Computed values

Within r2SCAN meta-GGA, R8 Si (space group R-3) (remark: doubtful: it includes the strain energy of another functional's geometry) is found to have a total energy with respect to the diamond structure of 196.3 meV per atom.
Within revPBE+D3(BJ), BC8 Sn (remark: doubtful: it includes the strain energy of another functional's geometry) is found to have a total energy with respect to the diamond structure of 28.99 meV per atom.
Within PET-OMat-S (machine-learned potential), C (space group No. 148) is found to have a total energy with respect to the diamond structure of 820.7 meV per atom.